tetragonal Ca<sub>2</sub>CoZnC (P4/mmm, #123) was studied in DFT (r2SCAN), where its absorption of a small sphere in water (400 to 700 nm) equals 21 μm²/μm³ and its absorption of a small sphere in water (700 to 1350 nm) equals 8.4 μm²/μm³.
Within DFT (r2SCAN), tetragonal Pd<sub>6</sub>InGa (P4/mmm, #123) is found to have an absorption of a small sphere in water (400 to 700 nm) of 15 μm²/μm³ and an absorption of a small sphere in water (700 to 1350 nm) of 4.5 μm²/μm³.
Within DFT (r2SCAN), monoclinic CaZn<sub>2</sub>Ga<sub>4</sub> (C2/m, #12) is found to have an absorption of a small sphere in water (400 to 700 nm) of 8.0 μm²/μm³ and an absorption of a small sphere in water (700 to 1350 nm) of 2.7 μm²/μm³.
monoclinic Pd<sub>7</sub>Zn<sub>3</sub> (C2/m, #12) was studied in DFT (r2SCAN), where its absorption of a small sphere in water (400 to 700 nm) equals 18 μm²/μm³ and its absorption of a small sphere in water (700 to 1350 nm) equals 4.2 μm²/μm³.
tetragonal La<sub>2</sub>Cu<sub>4</sub>AuSn<sub>3</sub> (P-4m2, #115) was studied in DFT (r2SCAN), where its absorption of a small sphere in water (400 to 700 nm) equals 20 μm²/μm³ and its absorption of a small sphere in water (700 to 1350 nm) equals 6.3 μm²/μm³.
Er4Rh7Sb6 (Im-3m) was studied in DFT (r2SCAN), where its absorption of a small sphere in water (400 to 700 nm) equals 16 μm²/μm³ and its absorption of a small sphere in water (700 to 1350 nm) equals 4.9 μm²/μm³.
Within DFT (r2SCAN), hexagonal CoNi<sub>6</sub>Sn (P-6m2, #187) is found to have an absorption of a small sphere in water (400 to 700 nm) of 18 μm²/μm³ and an absorption of a small sphere in water (700 to 1350 nm) of 3.7 μm²/μm³.
tetragonal BaCo<sub>6</sub>As<sub>4</sub> (I4/mmm, #139) was studied in DFT (r2SCAN), where its absorption of a small sphere in water (400 to 700 nm) equals 21 μm²/μm³ and its absorption of a small sphere in water (700 to 1350 nm) equals 6.0 μm²/μm³.
tetragonal CaCoAgGe (P4/nmm, #129) was studied in DFT (r2SCAN), where its absorption of a small sphere in water (400 to 700 nm) equals 23 μm²/μm³ and its absorption of a small sphere in water (700 to 1350 nm) equals 7.8 μm²/μm³.
tetragonal Y<sub>2</sub>PdCu<sub>3</sub>Al<sub>4</sub> (P-4m2, #115) was studied in DFT (r2SCAN), where its absorption of a small sphere in water (400 to 700 nm) equals 28 μm²/μm³ and its absorption of a small sphere in water (700 to 1350 nm) equals 4.4 μm²/μm³.
ScFePt6 (P4/mmm) was studied in DFT (r2SCAN), where its absorption of a small sphere in water (400 to 700 nm) equals 9.6 μm²/μm³ and its absorption of a small sphere in water (700 to 1350 nm) equals 3.2 μm²/μm³.
Within DFT (r2SCAN), Zr8CO3 (C2/m) is found to have an absorption of a small sphere in water (400 to 700 nm) of 17 μm²/μm³ and an absorption of a small sphere in water (700 to 1350 nm) of 5.1 μm²/μm³.
cubic TiCuZn<sub>2</sub> (F-43m, #216) was studied in DFT (r2SCAN), where its absorption of a small sphere in water (400 to 700 nm) equals 17 μm²/μm³ and its absorption of a small sphere in water (700 to 1350 nm) equals 6.1 μm²/μm³.
Within r²SCAN+rVV10, La6As5Se (C2/m) is found to have an absorption of a small sphere in water (400 to 700 nm) of 9.7 μm²/μm³ and an absorption of a small sphere in water (700 to 1350 nm) of 2.2 μm²/μm³.
Within DFT (r2SCAN), orthorhombic BaCa<sub>10</sub>Mg<sub>2</sub> (Fmmm, #69) is found to have an absorption of a small sphere in water (400 to 700 nm) of 82 μm²/μm³ and an absorption of a small sphere in water (700 to 1350 nm) of 5.1 μm²/μm³.
Within DFT (r2SCAN), tetragonal Au<sub>2</sub>InGa<sub>3</sub> (P-4m2, #115) is found to have an absorption of a small sphere in water (400 to 700 nm) of 9.0 μm²/μm³ and an absorption of a small sphere in water (700 to 1350 nm) of 4.0 μm²/μm³.
Within DFT (r2SCAN), SrCu2BS4 (I-42m) is found to have an absorption of a small sphere in water (400 to 700 nm) of 3.8 μm²/μm³ and an absorption of a small sphere in water (700 to 1350 nm) of 15 μm²/μm³.
Within r²SCAN+U, orthorhombic MnCr<sub>2</sub>VO<sub>8</sub> (Cmmm, #65) is found to have an absorption of a small sphere in water (400 to 700 nm) of 8.3 μm²/μm³ and an absorption of a small sphere in water (700 to 1350 nm) of 5.4 μm²/μm³.
rhombohedral Mg<sub>3</sub>Pd<sub>4</sub>As (R-3m, #166) was studied in DFT (r2SCAN), where its absorption of a small sphere in water (400 to 700 nm) equals 23 μm²/μm³ and its absorption of a small sphere in water (700 to 1350 nm) equals 5.2 μm²/μm³.
Within DFT (r2SCAN), monoclinic Mg<sub>3</sub>AgIn<sub>4</sub> (C2/m, #12) is found to have an absorption of a small sphere in water (400 to 700 nm) of 6.4 μm²/μm³ and an absorption of a small sphere in water (700 to 1350 nm) of 1.7 μm²/μm³.
Within DFT (r2SCAN), tetragonal Pd<sub>12</sub>Ga<sub>3</sub>Sn (P4/mmm, #123) is found to have an absorption of a small sphere in water (400 to 700 nm) of 13 μm²/μm³ and an absorption of a small sphere in water (700 to 1350 nm) of 3.7 μm²/μm³.
Ca6Au5Sb (Immm) was studied in DFT (r2SCAN), where its absorption of a small sphere in water (400 to 700 nm) equals 30 μm²/μm³ and its absorption of a small sphere in water (700 to 1350 nm) equals 7.4 μm²/μm³.
rhombohedral Sn<sub>2</sub>AsTe (R-3m, #166) was studied in r²SCAN+rVV10, where its absorption of a small sphere in water (400 to 700 nm) equals 7.8 μm²/μm³ and its absorption of a small sphere in water (700 to 1350 nm) equals 3.4 μm²/μm³.
Within DFT (r2SCAN), tetragonal Tl<sub>8</sub>Bi (I4/mmm, #139) is found to have an absorption of a small sphere in water (400 to 700 nm) of 13 μm²/μm³ and an absorption of a small sphere in water (700 to 1350 nm) of 2.9 μm²/μm³.